The perfect 60° dislocation in boron nitride (BN) (F-43m) (b = 1/2⟨110⟩, ξ ∥ ⟨110⟩, (111) glide plane, most favourable core geometry identified, periodic array of dipoles with cores spaced 12 Å) was studied in DFT (r2SCAN) (remark: not checked against measurements), where its shortest B-N bond length at the N core equals 1.44 Å, its length of the most extended boron–nitrogen bond at the nitrogen core equals 1.79 Å and its homonuclear N-N bond length, N core equals 1.47 Å.